DFT results

compound; symmetry; system; theory; remark; result; observed
CrZr2TiN4; R3m, rhombohedral; -; PBEsol; -; "density of states within about 0.2 eV of the Fermi energy 0.313 states/eV per atom; spin polarisation in the vicinity of the Fermi level -20.23 %; largest single-site spin moment (m_max) 1.900 μB"; -
NiAu; Pm-3m; -; BEEF-vdW; -; "density of states within about 0.2 eV of the Fermi energy 1.589 states/eV per atom; avg. Fermi velocity v_F 2.067 10⁵ m/s"; -
In3Cd2ZnV; C2/m, monoclinic; -; HSE06; -; density of states within about 0.2 eV of the Fermi energy 0.302 states/eV per atom; -
Mo4GaGeC2; P-6m2; -4.5% uniaxial strain along [0001], other dimensions held; PBEsol; -; "density of states within about 0.2 eV of the Fermi energy 0.504 states/eV per atom; E_strain 31.33 meV atom⁻¹; σ (uniaxial, tension positive) -16.93 GPa"; -
hexagonal close-packed yttrium; -; -; BEEF-vdW; -; "density of states within about 0.2 eV of the Fermi energy 1.997 states/eV per atom; avg. Fermi velocity v_F 2.702 10⁵ m/s; G_Hill 26.55 GPa; modulus of elasticity (Hill average) 65.99 GPa; Poisson's ratio (Voigt–Reuss–Hill average) 0.243; isotropic aggregate V_P 4.152 km s⁻¹"; shear modulus = 25.5 GPa (α), Young's modulus = 64.7 GPa, Poisson's ratio = 0.243 (298 K), longitudinal speed of sound = 4280 m/s (α)
Ti3TaCoAl5; P4mm; -; r2SCAN; -; density of states within about 0.2 eV of the Fermi energy 0.663 states/eV per atom; -
Nb4TaC5; I4/m; -; LDA (VWN); -; density of states within about 0.2 eV of the Fermi energy 0.366 states/eV per atom; -
CoRhMnSi; F-43m, cubic; -2% biaxial strain in the (001) plane; WC; -; "density of states within about 0.2 eV of the Fermi energy 0.374 states/eV per atom; avg. Fermi velocity v_F 4.522 10⁵ m/s; spin polarisation in the vicinity of the Fermi level 39.51 %; largest single-site spin moment (m_max) 3.199 μB"; -
Hf4Ru3Zn; P4/mmm; -; mBEEF; -; density of states within about 0.2 eV of the Fermi energy 0.232 states/eV per atom; -
TaCr4Al3; P4/mmm; -; PBEsol; -; "density of states within about 0.2 eV of the Fermi energy 0.682 states/eV per atom; spin polarisation in the vicinity of the Fermi level -2.55 %; largest single-site spin moment (m_max) 2.505 μB; orbital magnetic moment of the most magnetic element -0.025 μB"; -
ordered Ag2In0.5Ga2.5; Cm, monoclinic; -; r2SCAN; -; density of states within about 0.2 eV of the Fermi energy 0.303 states/eV per atom; -
bcc elemental lead; -; +0.5% uniaxial strain along [001]; r2SCAN; -; "density of states within about 0.2 eV of the Fermi energy 0.569 states/eV per atom; avg. Fermi velocity v_F 13.61 10⁵ m/s; E_strain -0.109 meV atom⁻¹; σ (uniaxial, tension positive) -0.195 GPa"; -
Pb2Ir; Fm-3m, cubic; -; OFR2; -; "density of states within about 0.2 eV of the Fermi energy 0.401 states/eV per atom; avg. Fermi velocity v_F 7.597 10⁵ m/s"; -
A15 triniobium germanide; Pm-3n, cubic; -; MS2; -; density of states within about 0.2 eV of the Fermi energy 1.405 states/eV per atom; -
V2TiN; P4/nmm, tetragonal; -; PBEsol; -; "density of states within about 0.2 eV of the Fermi energy 0.743 states/eV per atom; G_Hill 87.96 GPa; modulus of elasticity (Hill average) 234.0 GPa; c11 363.6 GPa; c12 181.4 GPa; c13 149.0 GPa"; -
MgIrRhAl; F-43m; -; r2SCAN; -; "density of states within about 0.2 eV of the Fermi energy 0.242 states/eV per atom; avg. Fermi velocity v_F 10.13 10⁵ m/s"; -
PdPtSi2; P4mm; -; HSE03; -; density of states within about 0.2 eV of the Fermi energy 0.148 states/eV per atom; -
NpPd2Si2; I4/mmm; +3.6% biaxial strain in the (110) plane; r²SCAN-L; not the ground state; "density of states within about 0.2 eV of the Fermi energy 0.737 states/eV per atom; spin polarisation in the vicinity of the Fermi level 28.67 %; largest single-site spin moment (m_max) 3.676 μB"; -
Al8Ta; I4/mmm, tetragonal; -; MS-PBEl; -; density of states within about 0.2 eV of the Fermi energy 0.564 states/eV per atom; -
Pb3BeTe3S; R3m, rhombohedral; on the lattice of BeHg3Te3S; LDA; -; density of states within about 0.2 eV of the Fermi energy 0.351 states/eV per atom; -
NbZrSe2Te2; P3m1, trigonal; -; r²SCAN+rVV10; -; density of states within about 0.2 eV of the Fermi energy 0.552 states/eV per atom; -
ordered Cs0.5K0.5AlPb; P4mm, tetragonal; on the lattice of CsKIn2Pb2; HSEsol; -; density of states within about 0.2 eV of the Fermi energy 0.267 states/eV per atom; -
MoVNb2; P4/mmm, tetragonal; -; HSE12s; -; "density of states within about 0.2 eV of the Fermi energy 0.992 states/eV per atom; avg. Fermi velocity v_F 5.238 10⁵ m/s; c11 324.9 GPa; c12 179.8 GPa; c13 156.6 GPa; c33 298.1 GPa"; -
La3MgN; Pmmm, orthorhombic; -2% biaxial strain in the (010) plane; r²SCAN+SOC; -; "density of states within about 0.2 eV of the Fermi energy 0.964 states/eV per atom; E_strain 5.370 meV atom⁻¹; half-trace of the in-plane stress tensor (compression negative) -1.493 GPa"; -
CdSnS2; P-3m1, trigonal; on the lattice of SnHgS2; LDA+SOC; -; "density of states within about 0.2 eV of the Fermi energy 0.193 states/eV per atom; avg. Fermi velocity v_F 4.086 10⁵ m/s"; -
Sn2NiCu4Ag; Pmm2, orthorhombic; -2% uniaxial strain along [010]; r2SCAN; -; "density of states within about 0.2 eV of the Fermi energy 0.333 states/eV per atom; E_strain 2.109 meV atom⁻¹; σ (uniaxial, tension positive) -2.429 GPa"; -
Sn4AgAu2; R-3m, rhombohedral; at 1.5 GPa; r2SCAN; -; density of states within about 0.2 eV of the Fermi energy 0.377 states/eV per atom; -
AgLi2Sb; Amm2, orthorhombic; -; HSE06; -; "density of states within about 0.2 eV of the Fermi energy 0.202 states/eV per atom; avg. Fermi velocity v_F 3.943 10⁵ m/s"; -
Nb2ReS6; Cm; -; vdW-DF-C09; -; density of states within about 0.2 eV of the Fermi energy 0.417 states/eV per atom; -
AgTi; Pm-3m, cubic; -; PBEsol; -; "density of states within about 0.2 eV of the Fermi energy 0.964 states/eV per atom; avg. Fermi velocity v_F 2.876 10⁵ m/s; spin polarisation in the vicinity of the Fermi level -0.65 %; largest single-site spin moment (m_max) 0.738 μB; relative total energy (P4/mmm phase taken as zero) 71.45 meV atom⁻¹"; -
ScRhGe; P-62m; -1.6% uniaxial strain along [11-20]; PBEsol; -; "density of states within about 0.2 eV of the Fermi energy 0.395 states/eV per atom; E_strain 2.604 meV atom⁻¹; σ (uniaxial, tension positive) -3.178 GPa"; -
Zn4Ru2Lu3; C2/m, monoclinic; on the lattice of La3Ru2Zn4; r2SCAN; -; "density of states within about 0.2 eV of the Fermi energy 0.503 states/eV per atom; G_Hill 17.76 GPa; modulus of elasticity (Hill average) 43.64 GPa; Poisson's ratio (Voigt–Reuss–Hill average) 0.229; isotropic aggregate V_P 2.474 km s⁻¹; v_t (polycrystal) 1.467 km s⁻¹"; -